Calculated properties

Within CHGNet 0.3.0 (machine-learned potential), trigonal barium antimonate (P-31m) (+1.2% biaxial strain in the (0001) plane) (remark: without LO-TO splitting) is found to have an ω_max(Γ) of 564 cm-1.

ScTiC2 (R-3m) was studied in LAK (remark: doubtful: it includes the strain energy of another functional's geometry), where its formation energy equals -0.56 eV atom⁻¹.